formula & symmetry & case & method & computed lowest direct band-gap energy E_dir [eV] \\
\hline
AlInS3(10-10) slab & #148 & 7.3 Å film & PBE+D3 & 1.465 \\